Simulation summary

Calculations on a neutral vacancy on the N sublattice in NW in Pm-3m (N chemical potential set to that of the pure element) with PBEsol on rescaled r2SCAN geometries (remark: not checked against measurements) yield a formation enthalpy of 3.22 eV.

Calculations on a neutral Si vacancy in VSi2 in P6222 (removed Si referred to the pure element) with RPBE on rescaled r2SCAN geometries (remark: not checked against measurements) yield a formation enthalpy of 2.09 eV.

With PBEsol on rescaled r2SCAN geometries, we obtain for a neutral vacancy on the Si sublattice in RuSi in Pm-3m (Si chemical potential set to that of the pure element) (remark: not checked against measurements) a formation enthalpy of 0.89 eV.

With r²SCAN, we obtain for a neutral C vacancy in Ta2AlC in P63/mmc (removed C referred to the pure element) (remark: not checked against measurements) a formation enthalpy of 2.20 eV.

In experiments on W (Im-3m), the vacancy formation energy is 4 eV (positron annihilation). With RPBE on rescaled r2SCAN geometries, we obtain for a neutral vacancy in W in Pm-3n (energetically most favorable W site) (remark: not checked against measurements) a formation enthalpy of 3.53 eV.

With RPBE on rescaled r2SCAN geometries, we obtain for a neutral vacancy on the Ti sublattice in B2Ti in P6/mmm (Ti chemical potential set to that of the pure element) (remark: not checked against measurements) a formation enthalpy of 4.94 eV.

With r²SCAN, we obtain for a neutral vacancy on the Ir sublattice in IrO2 in P42/mnm (Ir chemical potential set to that of the pure element) (remark: not checked against measurements) a formation enthalpy of 3.89 eV.

With RPBE on rescaled r2SCAN geometries, we obtain for a neutral vacancy on the N sublattice in AlNTi2 in P63/mmc (N chemical potential set to that of the pure element) (remark: not checked against measurements) a formation enthalpy of 4.12 eV.